Simulation summary

We ran HISS on S on O's site next to interstitial Li in alpha-quartz SiO2 [P3221] (net spin 0 μB at charge +1 and 1 μB at charge 0) (remark: one charge is never the lowest (negative U); the pair isn't bound at some charges; one vibration describes it poorly; from an extrapolated curve; such barriers missed their lab check, and real ones can be far lower) and found that its classical activation energy for electron capture at charge +1, from the CC diagram is 0.80 eV, its Marcus activation energy for electron capture by the defect in charge state +1 is 0.52 eV and its Marcus barrier for hole capture in charge state 0 is 0.65 eV.

When silver replacing titanium in tetragonal strontium titanate [I4/mcm, no. 140] (total magnetic moment 1 μB for q = -2 and 0 μB for q = -3) is calculated with HSE06 hybrid DFT (remark: depends on the cell's size; may include a distortion of the host itself; such barriers missed their lab check, and real ones can be far lower), the classical activation energy for electron capture at charge -2, from the CC diagram is 0.01 eV, the Marcus activation energy for electron capture by the defect in charge state -2 is 0.00 eV and the Marcus barrier for hole capture in charge state -3 is 0.29 eV.

We ran DD-r2SCAN on interstitial H next to interstitial O in bixbyite In2O3 [Ia-3] (net spin 1 μB at charge +2 and 0 μB at charge +1, in a metastable form at charge +1) (remark: the pair isn't bound at some charges; the host also self-traps holes; such barriers missed their lab check, and real ones can be far lower) and found that its classical h⁺ capture barrier (CCD curve crossing, q_initial = +1) is 0.01 eV and its Marcus barrier for hole capture in charge state +1 is 0.02 eV.

We ran HSE06 hybrid DFT on osmium replacing gallium in zinc-blende gallium arsenide (total magnetic moment 1 μB for q = 0 and 2 μB for q = -1) (remark: the spin is unsure; such barriers missed their lab check, and real ones can be far lower) and found that its classical activation energy for electron capture at charge 0, from the CC diagram is 0.00 eV, its Marcus activation energy for electron capture by the defect in charge state 0 is 0.00 eV and its Marcus barrier for hole capture in charge state -1 is 1.88 eV.

We ran HSE06 hybrid DFT on cadmium replacing gallium adjacent to cadmium replacing gallium in α-gallium nitride (total magnetic moment 1 μB for q = -1 and 0 μB for q = -2) (remark: the pair isn't bound at some charges; such barriers missed their lab check, and real ones can be far lower) and found that its classical activation energy for electron capture at charge -1, from the CC diagram is 1.01 eV, its Marcus activation energy for electron capture by the defect in charge state -1 is 1.42 eV and its Marcus barrier for hole capture in charge state -2 is 0.55 eV.

We ran HISS on substitutional aluminum adjacent to a nickel interstitial defect in c-silicon (total magnetic moment 1 μB for q = 0 and 0 μB for q = -1) (remark: such barriers missed their lab check, and real ones can be far lower) and found that its classical activation energy for electron capture at charge 0, from the CC diagram is 0.21 eV, its Marcus activation energy for electron capture by the defect in charge state 0 is 0.16 eV and its Marcus barrier for hole capture in charge state -1 is 1.41 eV.

We ran r2SCAN meta-GGA on nitrogen replacing oxygen in rutile germanium dioxide [P4_2/mnm, no. 136] (total spin moment of 0 μB in the +5 charge state and 1 μB in the +4 charge state, with a metastable structure in the +4 charge state) (remark: it has rearranged away from the named sites; the same atoms are lower as another defect; an unsure charge correction; such barriers missed their lab check, and real ones can be far lower) and found that its classical h⁺ capture barrier (CCD curve crossing, q_initial = +4) is 0.00 eV.

We ran DD-r2SCAN on copper replacing yttrium in cubic yttrium oxide (Y site, CN = 6 (O), d_avg = 2.28 Å, M = 1 μB (q = -1), 0 μB (q = -2)) (remark: it has rearranged away from the named sites; the host also self-traps holes; such barriers missed their lab check, and real ones can be far lower) and found that its classical h⁺ capture barrier (CCD curve crossing, q_initial = -2) is 2.03 eV and its Marcus barrier for hole capture in charge state -2 is 1.18 eV.